1. Si(110), with one H on each top Si atom, etch step (*Si)(*SiH)2SiH + HCl(g) → (*SiH)2SiHCl + *SiH (HCl breaking the Si-Si back bond), 1.25 nm² cell: transition-state theory on HSE06-D3(BJ)//r2SCAN+rVV10 with a CCSD(T) cluster correction (remark: r2SCAN+rVV10 missed its lab check on barriers) log10 of the rate of crossing the barrier in s⁻¹ (from the gas at 1 Torr, per free site, 25 °C) -36.2, log10 of the rate of crossing the barrier in s⁻¹ (from the gas at 1 Torr, per free site, 250 °C) -19.3, log10 of the rate of crossing the barrier in s⁻¹ (from the gas at 1 Torr, per free site, 600 °C) -10.2, log10 of the rate constant of crossing the barrier in s⁻¹ (from the adsorbed state, 25 °C) -29.5
2. cubic germanium (Fd-3m), P substituting for Ge at the (111) coherent twin boundary, charge state +1: r2SCAN (VASP) Bader charge of P (on the site nearest the fault plane) -0.6 e, shortest P-Ge distance (on the site nearest the fault plane) 2.430 Å, displacement of P off its site (on the site nearest the fault plane) 0.01 Å, Bader charge of P (far from the fault) -0.6 e, shortest P-Ge distance (far from the fault) 2.431 Å, displacement of P off its site (far from the fault) 0.00 Å
3. gas-phase dissociation RhCp(C2H4)2⁺ → Rh(C2H4)2 + Cp⁺: ωB97M-V//ωB97X-D3(BJ) (remark: not checked against measurements) dissociation energy at 0 K 4.88 eV
4. PtCl2(CO)2···H2O precursor complex on the gas-phase oxidative-addition pathway to PtH(OH)Cl2(CO)2, spin-zero state: ωB97X-D3(BJ) entropy at 298 K and 1 bar relative to the separated reactants -108.7 J/(mol K), total Hirshfeld charge on the first reactant's atoms 0.02 e
5. clean (100)-oriented MgO surface, C atom (in C5H7O2; bonded to H and 2 C) of reacted acetylacetone (enol) (split into C5H7O2 (on Mg) and H (on O)), adsorbed at a surface density of 0.71 × 10¹⁴ per cm²: r2SCAN+rVV10 (remark: other products may be lower) bond length C-H 1.08 Å, bond length C-C 1.40 Å, height above the adsorbate-free surface's top heavy atom 3.6 Å
6. anatase TiO2:Sn (1 Sn_Ti per 8 f.u.), (101)-oriented film under +2% biaxial strain, space group Cm: r2SCAN+rVV10 (remark: not checked against measurements) mean bond length of Ti 1.959 Å, shortest bond of Ti 1.890 Å, effective coordination number of Ti 5.9, largest displacement of Ti from its ideal site 0.10 Å, mean bond length of Sn 2.045 Å, shortest bond of Sn 2.009 Å
7. the gas-phase dissociative ionization e⁻ + SiH3(tBu) → SiH2(tBu)⁺ + H + 2 e⁻: PBE0-D3(BJ)//ωB97X-D3(BJ) (remark: not checked against measurements) thermochemical threshold energy at 0 K 10.60 eV
8. quartz (silica) (P3_221), substitutional Pb on the Si site, spin-polarized, total moment 1 μB at charge state -1 and 0 μB at charge state -2: HSE06 hybrid DFT (remark: one vibration describes it poorly; such values missed their lab check) Huang Rhys factor (charge -1, from the geometry of charge -2) 93, effective phonon energy (charge -1, along the -1/-2 configuration coordinate) 17 meV, Huang Rhys factor (charge -2, from the geometry of charge -1) 45, effective phonon energy (charge -2, along the -1/-2 configuration coordinate) 34 meV, emission width at 0 K (hole capture at charge -2) 0.52 eV
9. zincblende indium phosphide, Au in an interstitial position, atoms exchanged with reservoirs of the pure elements: rev-vdW-DF2 with HSE06 band edges (remark: a lower state may be missing; not checked against measurements) formation energy with Fermi level in mid gap 1.82 eV, most stable charge with Fermi level in mid gap 1 e
10. an extra Cl atom in amorphous MoN, mean over cells, without zero-point energy: r2SCAN meta-GGA (remark: not checked against measurements; a site's energy may be too low, if the glass itself settled; a most stable site has a host atom moved to another place, and a lower one may have been missed; the glass itself settled at a site, which makes this unsure; leaves out a cell with no converged saddle; for H in metallic glasses such barriers are mostly above the measured ones; a learned potential made the glass) activation energy of diffusion 4.71 eV
11. CH3CCH2⁻ formation from gas-phase CH3CF=CH2 by electron attachment with loss of a neutral fluorine atom, parent molecule: 2-fluoropropene: PBE0-D3(BJ)//ωB97X-D3(BJ) (remark: not checked against measurements) thermochemical threshold energy at 0 K 4.76 eV
12. gaseous MnO⁺, quintet, cation of: manganese monoxide: ωB97X-D3(BJ) Hirshfeld charge on the Mn atom 1.14 e, Hirshfeld charge on the O atom -0.14 e, Hirshfeld spin population on the Mn atom 4.66, Hirshfeld spin population on the O atom -0.66
13. silicon (space group Fd-3m) with a substitutional lead concentration of 1.5×10²¹ atoms/cm³ (3.12 at.%), periodic dopants in the neutral charge state, lattice vectors of the r2SCAN-relaxed undoped host, spin-orbit effects omitted: r2SCAN meta-GGA (remark: not checked against measurements) number of free carriers per dopant in the host's bands 0.00
14. reaction Si2H6* + Cl* → SiH3SiH2* + HCl* on Mo(110) precovered with 8.9 Cl per nm², periodic surface cell of 1.12 square nanometres: RPBE//rev-vdW-DF2 (remark: not checked against measurements; an adsorbed state may be short-lived) reaction energy (each species adsorbed separately) 0.53 eV
15. transition state of the gas-phase protolysis Rh(acac)3 + HI → Rh(acac)2I + Hacac, singlet path; Hacac: acetylacetone (enol), acac: acetylacetonate: ωB97X-D3(BJ) H-O distance (forming bond) 1.01 Å, H-O Mayer bond order (forming bond) 0.79
16. atomic H adsorbed on Si0.5Ge0.5(100), with OH on each dimer's Si and H on its Ge, on alternate sides of the row, adsorbate surface density 0.82 × 10¹⁸ m⁻²: r2SCAN+rVV10 (remark: one random arrangement of the alloy; a bond of the surface opens) net Bader charge on the adsorbate -0.69 e, vacuum level shift on adsorption 0.00 eV, magnitude of the adsorbate's Hirshfeld spin moment 0.02 μB